Formula, Space group, Theory, Result
Sc2FePdC, P4/mmm, DFT (r2SCAN), field gradient Vzz (Pd) 7.01 ×10²¹ V/m²; field gradient's asymmetry (Pd) 0.00; quadrupole coupling size (Pd) 112 MHz; highest NQR line (Pd) 33.5 MHz; field gradient Vzz (C) -1.84 ×10²¹ V/m²; field gradient's asymmetry (C) 0.00
La2RhAu, Amm2, DFT (r2SCAN), reflectance (450 nm) 49 %; reflectance (550 nm) 52 %; reflectance (633 nm) 54 %; reflectance (650 nm) 56 %
KMnVTe3, P21/m, r2SCAN+rVV10, quadrupole coupling size (Mn) 15.7 MHz; highest NQR line (Mn) 4.68 MHz; field gradient Vzz (V) 4.30 ×10²¹ V/m²; field gradient's asymmetry (V) 0.48; quadrupole coupling size (V) 5.40 MHz; highest NQR line (V) 1.13 MHz
LaYBiO2, I4mm, DFT (r2SCAN), plasma frequency 4.44 eV; rms Fermi velocity 11.0 ×10⁵ m/s; resistivity times mean free path 27.4 ×10⁻¹⁶ Ω m²; lowest plasma frequency 0.22 eV; highest plasma frequency 5.44 eV; resistivity times mean free path along best axis 18.3 ×10⁻¹⁶ Ω m²
La4RuIr, Cmmm, DFT (r2SCAN), mean Bader charge (La) 1.07 e; mean Bader charge (Ru) -2.07 e; mean Bader charge (Ir) -2.22 e
ordered Sc3AsTe1.5Se0.5, C2/m, DFT (r2SCAN), interband ε2 (0.5 eV) 26; interband ε2 (0.75 eV) 5.8; interband ε2 (1 eV) 4.3; interband ε2 (1.25 eV) 10; interband ε2 (1.5 eV) 11; interband ε2 (2 eV) 6.6
Sc3Mg2Co, Cmmm, DFT (r2SCAN), volume 21.9 Å³/atom
ScCo2Sn2, Pmmn, DFT (r2SCAN), volume 17.6 Å³/atom
tetragonal spinel CdMn2O4, -, r2SCAN+U, net moment 0.00 μB/atom
C12H8Cl2N4Ni, Fdd2, r2SCAN+rVV10, electron mass (along c) 1.4 m_e; electron mass (along a) 22 m_e; electron mass (along b) 30 m_e
Na2TiWO6, P4mm, DFT (r2SCAN), hole mass (in the ab plane) 1.1 m_e
ordered Sr0.5Ca0.5ZnF4, I-4, DFT (r2SCAN), energy of formation -3.40 eV/atom
Cs2TlHCl6, I4mm, hybrid DFT (HSE06), theoretical band gap 3.22 eV
Y2AgSn3, Fmmm, DFT (r2SCAN), states at Fermi level with spin-orbit coupling 0.38 per eV per atom
W2MoSe4S2, P3m1, r2SCAN+rVV10, electron mass (in the ab plane) 0.29 m_e
Y3Ni2Al7, R-3m, DFT (r2SCAN), interband ε2 (0.5 eV) 57; interband ε2 (0.75 eV) 28; interband ε2 (1 eV) 20; interband ε2 (1.25 eV) 18; interband ε2 (1.5 eV) 18; interband ε2 (2 eV) 22